Calculated properties

cubic yttrium oxide [Ia-3], carbon substitutional on yttrium, Wyckoff position 24d, coordinated by 6 O at an average distance of 2.28 Å | r2SCAN with HSE06 band edges (remark: the carriers may be the host's own; a charge may not be stable; this method missed its lab check) | lowest charge state that is stable -3 e
CaNi2Si2 [I4/mmm] | LAK (remark: not checked against measurements) | S_F, summed over both spins 32.2 Å⁻² | Fermi velocity averaged over the Fermi surface 5.75 ×10⁵ m/s | DOS at E_F 0.549 states/(eV atom)
amorphous MoO3 surface (4.1 OH nm⁻²) representing the native oxide on Mo relative to the amorphous SiO2 surface (4.1 OH nm⁻²), initial uptake of tricarbonyl(trimethylenemethane)ruthenium after the inhibitor 3-hexyne (100 Pa; a layer with a one-molecule gap in each cell wherever it stays), P_prec = 10 Pa | transition-state theory on HSE06-D3(BJ)//r2SCAN+rVV10 (no better than guessing on published processes) (remark: r2SCAN+rVV10 missed its lab check on sticking probabilities; first steps on ideal surfaces, not a film's selectivity; one patch of a glass that a learned potential made; the reference surface relaxed to a lower form; the slab has a lower form; this approach missed its lab check on selectivity; uptake on oxidised Mo is rough) | decimal log of the ratio of uptake rates on oxidized Mo and on SiO2 at 150 °C 2.9
zinc oxide (ZnO), nitrogen substitutional on oxygen, charge +1, spin 1, about C1 symmetry, nucleus: O with 4 Zn at 1.92 to 2.00 Å, 3.18 Å from the atom with the most spin | r2SCAN on HSE06 geometries (remark: this charge is never the stable one) | ¹⁷O quadrupolar coupling constant C_Q -0.76 MHz | Voronoi atomic spin population ρ 0.051 electrons
rubidium–lutetium neutral-atom pair in isolation, minimum-energy electronic state among those found | scalar-relativistic r2SCAN | energy of the next electron configuration found above the lowest at 1.8 Å separation 0.04 eV | energy of the next electron configuration found above the lowest at 2 Å separation 0.16 eV | energy of the next electron configuration found above the lowest at 2.2 Å separation 0.37 eV | energy of the next electron configuration found above the lowest at 2.4 Å separation 0.49 eV | energy of the next electron configuration found above the lowest at 2.6 Å separation 0.51 eV | energy of the next electron configuration found above the lowest at 2.8 Å separation 0.47 eV
InMe3 adsorbed on bare Cu(111), coverage 1.14 per nm², intact | vdW-DF2 (remark: the same calculation in r2SCAN+rVV10 missed its lab check; at best metastable, as a reacted form is lower in r2SCAN+rVV10) | adsorption energy, defined as E(adsorbate/surface) − E(surface) − E(free adsorbate) -0.55 eV
a-InGaZnO (In:Ga:Zn = 1:3:2), Ga atom (bonded to 4 O; 3.26 Å from the defect) at an O vacancy holding one H (charge +1; as H on metal; the missing O was bonded to 2 In and 1 Ga; nearest metals Ga at 1.8 Å, In at 2.1 Å, In at 2.2 Å, Ga at 3.1 Å and Ga at 3.2 Å) | HSE06 on r2SCAN geometries (remark: such values missed their lab check; a learned potential made the glass) | ⁷¹Ga QCC (C_Q) 21.6 MHz
tetragonal (P42/nmc) ZrO2 with Ge on 6.25% of the cation sites, clamped to the polar phase's (111) plane at -1% biaxial strain, in its own lowest orientation, one quasi-random Zr30Ge2O64 cell | DFT (LDA) (remark: not checked against measurements) | shortest axis of the pseudocubic unit cell 5.003 Å | pseudocubic lattice parameter b_pc, with a_pc ≤ b_pc ≤ c_pc 5.024 Å | longest pseudocubic axis 5.114 Å
aqueous [Ir(OH)6]³⁻, octahedral, singlet | B3LYP-D4/C-PCM with no outer waters | harmonic frequency of the highest-energy normal mode 3766 cm^-1
gaseous FeI2(CO)4⁺, doublet, rearranged, cation of: tetracarbonyldiiodoiron | ωB97X-D3(BJ) | zero-point energy 0.997 eV
Ba2NiSi3 [P-62m], r2SCAN structure | DFT-PBEsol | Fermi velocity averaged over the Fermi surface 4.12 ×10⁵ m/s
bare Cu(111) versus bare amorphous HfO2, initial uptake of HfCl4 with no inhibitor, precursor at 10 Pa | transition-state theory on optB88-vdW//r2SCAN+rVV10 (no better than guessing on published processes) (remark: r2SCAN+rVV10 missed its lab check on sticking probabilities; first steps on ideal surfaces, not a film's selectivity; one patch of a glass that a learned potential made; the limits are for a further step that takes 1 s or no time; this approach missed its lab check on selectivity; uptake on bare HfO2 may be too high) | lower limit of log10 of the uptake rate on Cu(111) over that on bare HfO2 (150 °C) -8.1 | lower limit of log10 of the uptake rate on Cu(111) over that on bare HfO2 (250 °C) -9.6 | lower limit of log10 of the uptake rate on Cu(111) over that on bare HfO2 (350 °C) -10.6 | upper limit of log10 of the uptake rate on Cu(111) over that on bare HfO2 (150 °C) 0.0 | upper limit of log10 of the uptake rate on Cu(111) over that on bare HfO2 (250 °C) 0.0 | upper limit of log10 of the uptake rate on Cu(111) over that on bare HfO2 (350 °C) 0.0